Compound; Space group; System; Theory; Remark; Result; experiment
Ag8Se; I4/mmm, #139; -; DFT-HSE06; -; volume 18.1 Å³/atom; -
Zn3Pd; I4/mmm, #139; -; r2SCAN with the RPA's correction; -; mean energy of a vacancy set including the random-phase approximation correction 0.98 eV; -
Nb2Ti3C4; C2/m, #12; -; DFT-r2SCAN; -; volume 11.7 Å³/atom; -
KY(SeO4)2; I-4; -; DFT-r2SCAN; -; heat of formation -1.65 eV/atom; -
scandium oxysulphide; P6_3/mmc, #194; -; r2SCAN+rVV10; -; heat of formation -3.39 eV/atom; formation enthalpy -1828 kJ/mol (hexagonal, 298 K)
Mo12VSi23 (1 0 1) surface; P1, #1; -; DFT-r2SCAN; -; surface energy 1.98 J/m²; -
SrBaSiS4; Pnma, #62; -; DFT-r2SCAN; -; volume 25.0 Å³/atom; -
cubic Laves phase Mg2La (1 1 0) surface; -; -; DFT-r2SCAN; -; surface energy 0.94 J/m²; -
Hf4Os7Ge6; Im-3m; -; DFT-HSE06; -; calculated electronic band gap 0.12 eV; -
GaCdON; Pca2_1, #29; -; DFT-HSE06; -; "calculated minimum vertical gap between the valence and conduction bands 1.68 eV; calculated E_g^SOC 1.68 eV"; -
MnHf2Si2; P4/mbm, #127; -; DFT-r2SCAN; -; "crystallographic density D_x 9.51 g cm⁻³; formation energy with respect to competing phases 53 meV per atom; atomisation energy per atom 5.78 eV/atom; DOS at the Fermi level 0.42 per eV per atom"; -
Rb2SrBr4; Pbam; -; DFT-r2SCAN; -; volume 39.8 Å³/atom; -
VMnBiO5; P-1, #2; -; DFT-r2SCAN; -; bulk modulus B_0 55 GPa; -
Ga2Nb3HfC2; P3m1, #156; -; r2SCAN+rVV10; -; heat of formation -0.69 eV/atom; -
NaAgF4; I4/mcm; -; r2SCAN+rVV10; -; "crystallographic density D_x 4.46 g cm⁻³; formation energy with respect to competing phases -96 meV per atom; atomisation energy per atom 3.22 eV/atom"; density 4.23 g/cm³ (KBrF4 type, powder, X-ray density)
hcp elemental cadmium; -; non-spin-polarized; DFT-r2SCAN; -; "crystallographic density D_x 8.44 g cm⁻³; atomisation energy per atom 1.07 eV/atom; DOS at the Fermi level 0.229 per eV per atom"; Cd (P63/mmc): density 8.64 g/cm³ (given as specific gravity), cohesive energy 1.16 eV per atom (sublimation energy)
Ca5Si2N6; C2/c, #15; -; DFT-HSE06; -; calculated minimum vertical gap between the valence and conduction bands 3.55 eV; -
In2BiSe4I; Pnma, #62; interstitial S (S_i); the study of a defect in DD-RSH-CAM (with r2SCAN+rVV10's lattice and size correction); -; "E_C − E_D (DD-RSH-CAM) 1.66 eV; defect acceptor level above the VBM (DD-RSH-CAM) 2.00 eV; distance of the deepest charge transition level from the closer band edge, calculated with DD-RSH-CAM 0.80 eV"; -
MoNa3O4; Pmn2_1, #31; -; r2SCAN+U; the magnetic order is undecided; "maximum local moment m_max 0.44 μ_B; net magnetization 0.09 T; energy gain of the FM state over the most stable alternative spin configuration 0.0 meV per magnetic atom"; -
La2SnSb; Cmcm; -; DFT-PBEsol; -; volume 32.5 Å³/atom; -
YLa3O6; R-3, #148; -; r2SCAN+rVV10; -; heat of formation -3.77 eV/atom; -
ThMn12-type titanium dodecaberyllide (0 0 1) surface; -; -; DFT-r2SCAN; -; surface energy 2.44 J/m²; -
RuPt7N16; R-3, #148; -; DFT-r2SCAN; -; net magnetic moment μ 0.00 Bohr magnetons per atom; -
Nd5Te7 (2 0 -3) surface; C2/m, #12; -; r2SCAN+rVV10; -; electron work function 4.12 eV; -
InBiS2; P-1, #2; -; DFT-HSE06; -; "calculated minimum vertical gap between the valence and conduction bands 1.27 eV; calculated E_g^SOC 1.21 eV"; -
Hf2Ge (3 3 2) surface; I4/mcm, #140; -; DFT-PBEsol; -; electron work function 4.14 eV; -
SnGa2CdP4; I-42m, #121; -; HSEsol; -; heat of formation -0.30 eV/atom; -
SnBa2Te5; Pnma, #62; -; r2SCAN+rVV10; -; bulk modulus B_0 30 GPa; -
lithium tellurate (1 0 0) surface; P4_122, #91; -; the study of adsorption in HSE06+D4 (starting from r2SCAN's structures); -; HSE06+D4 adsorption energy of hydrogen -0.04 eV; -
AgLa2N; Cmcm, #63; -; DFT-r2SCAN; -; heat of formation -0.88 eV/atom; -
GaCu3S4; I-42m, #121; -; r2SCAN+rVV10; -; "crystal elongation from the Wulff construction 1.03; flatness of the equilibrium crystal habit 1; surface energy weighted by Wulff facet area fractions 0.75 J/m²; energy of formation of a 5 nm nanocrystal -0.403 eV/atom; Wulff shape sphericity Ψ 0.94; area fraction of {001} facets in the Wulff shape 0.5 %"; -
dizinc stannate (0 1 0) surface; Pbam, #55; -; r2SCAN+rVV10; -; "electron affinity at the semilocal level 4.66 eV; semilocal ionization energy 6.66 eV"; Zn2SnO4 (Fd-3m): electron affinity 4.33 eV, ionisation energy 7.94 eV